Simulation summary

Compound, Space group, Method, Mean distance between the nitrogen site and the 4 closest atoms [Å]
In3GaAlN5 (indium gallium aluminum nitride), Cm, DFT (r2SCAN), 2.069